Computed values

| Compound | Space group | System | Method | Remark | Isotropic part of the ²⁹Si hyperfine tensor [MHz] | ²⁹Si anisotropic HFCC A_aniso (A∥ = A_iso + 2A_aniso) [MHz] |
|---|---|---|---|---|---|---|
| 4H-CSi | - | Zn_Si, 4H polytype, charge 0, spin 1, on the hexagonal site of Si, about Cs symmetry, nucleus: Si with 4 C at 1.87 to 1.90 Å, 3.71 Å from the atom with the most spin, mean of 2 alike | r2SCAN on HSE06 geometries | rough, as it's sensitive to the k-mesh; the isotropic part lacks core polarization | 10.9 | -1.10 |
| diamond cubic Si | Fd-3m | Au on Si's site next to B on Si's site, charge +1, spin 1/2, about C3v symmetry, nucleus: Si with 4 Si at 2.35 to 2.38 Å, 6.2 Å from the atom with the most spin, mean of 3 alike | HSE06 | sensitive to the k-mesh; the isotropic part lacks core polarization | -10.1 | -3.66 |
| beta-Si3N4 | P63/m | Al on Si's site, charge 0, spin 1/2, about Cs symmetry, nucleus: Si with 4 N at 1.69 to 1.76 Å, 3.45 Å from the atom with the most spin, mean of 2 alike | HSE06 | the isotropic part lacks core polarization | 4.79 | -0.41 |
| quartz (O2Si) | P3221 | nearest-neighbor P_Si–F_O pair, charge +1, spin 1/2, about C1 symmetry, nucleus: Si with 4 O at 1.59 to 1.68 Å, 2.97 Å from the atom with the most spin, mean of 2 alike | HSE06 | this charge is never the stable one; the isotropic part lacks core polarization | 2.93 | 0.34 |